Computed values

Task: estimate the revTPSS result for Fe$_{6}$GaGe [P$\bar{6}$m2] (remark: doubtful: it includes the strain energy of another functional's geometry).
Answer: heat of formation -0.16 eV atom⁻¹